DFT results

## hexagonal MnCoGe (space group P63/mmc)
r²SCAN results
density: 8.10 g/cm³
cohesive energy: 4.12 eV/atom
states at Fermi level: 0.369 per eV per atom

## SmAu₂Ge₂ (space group I4/mmm)
GGA-PBEsol results
density: 11.65 g/cm³
states at Fermi level: 0.26 per eV per atom

## HoTeF (space group R3̄m)
r2SCAN+rVV10 results
density: 6.86 g/cm³

## VFe (space group Pm3̄m)
GGA-PBE results
density: 7.42 g/cm³
energy above competing phases: 21 meV/atom
cohesive energy: 5.28 eV/atom
states at Fermi level: 1.27 per eV per atom

## Cs3TaS4 (space group I-43m)
r²SCAN results
density: 3.89 g/cm³
energy above competing phases: 65 meV/atom
cohesive energy: 4.21 eV/atom

## Sr₄Au₉In₁₃ (space group P6̄m2)
r²SCAN results
density: 9.55 g/cm³
energy above competing phases: -5 meV/atom
cohesive energy: 3.22 eV/atom
states at Fermi level: 0.41 per eV per atom

## KMnFeO₄ (space group Pc)
r2SCAN+U results
density: 3.71 g/cm³
energy above competing phases: -3 meV/atom

## EuPtGe₃ (space group I4mm)
GGA-PBE results
density: 9.11 g/cm³
energy above competing phases: -18 meV/atom
cohesive energy: 4.40 eV/atom
states at Fermi level: 0.42 per eV per atom

## Mn7O8 (space group Fm-3m)
r²SCAN results
density: 5.11 g/cm³
cohesive energy: 4.95 eV/atom

## LiTlO (space group R3̄m)
r2SCAN+rVV10 results
density: 8.27 g/cm³
energy above competing phases: 18 meV/atom
cohesive energy: 3.60 eV/atom

## RbNiBr₃ (space group P6₃/mmc)
r2SCAN+rVV10 results
density: 4.53 g/cm³
energy above competing phases: -22 meV/atom
cohesive energy: 3.27 eV/atom

## LuMg₃Pt₃Sn₂ (space group Amm2)
GGA-PBE results
density: 9.84 g/cm³
energy above competing phases: 55 meV/atom
cohesive energy: 4.26 eV/atom
states at Fermi level: 0.47 per eV per atom

## Na₂WTcO₆ (space group P1̄)
r2SCAN+U results
density: 6.24 g/cm³
energy above competing phases: 17 meV/atom

## Rb₂SbCl₆ (space group Fm3̄m)
r2SCAN+rVV10 results
density: 3.31 g/cm³
energy above competing phases: -10 meV/atom
cohesive energy: 3.02 eV/atom
states at Fermi level: 0.38 per eV per atom

## NiPdPt (space group P6₃mc)
GGA-PBE results
density: 13.99 g/cm³
energy above competing phases: 84 meV/atom
cohesive energy: 4.65 eV/atom
states at Fermi level: 1.94 per eV per atom

## LiVO(PO₄) (space group Cmme)
r²SCAN results
density: 3.21 g/cm³
cohesive energy: 5.53 eV/atom

## Fe2SiO4F2 (space group C2)
GGA-PBE results
density: 2.49 g/cm³
energy above competing phases: 127 meV/atom
cohesive energy: 5.18 eV/atom

## LaTa₃ (space group Fm3̄m)
r²SCAN results
density: 13.71 g/cm³
energy above competing phases: 562 meV/atom
cohesive energy: 6.39 eV/atom
states at Fermi level: 1.40 per eV per atom

## NiCoO(PO₄) (space group Imma)
r²SCAN results
density: 4.63 g/cm³
energy above competing phases: 28 meV/atom
cohesive energy: 5.12 eV/atom

## MgCoSe₂ (space group P4̄m2)
r²SCAN results
density: 4.22 g/cm³
energy above competing phases: 28 meV/atom
cohesive energy: 3.73 eV/atom

## Na₃Fe₅O₈ (space group P1)
r²SCAN results
density: 3.88 g/cm³
cohesive energy: 4.72 eV/atom

## CsGdZnTe₃ (space group Cmcm)
r²SCAN results
density: 5.46 g/cm³
energy above competing phases: -21 meV/atom
cohesive energy: 3.47 eV/atom
measured: density 5.679 g/cm³ (orthorhombic, 153 K, calculated from X-ray cell)

## Pb₂FeOsO₆ (space group I4mm)
GGA-PBE results
density: 9.30 g/cm³
energy above competing phases: 45 meV/atom
cohesive energy: 4.88 eV/atom

## Ra₂BiPaO₆ (space group I4/m)
r²SCAN results
density: 9.10 g/cm³
cohesive energy: 5.78 eV/atom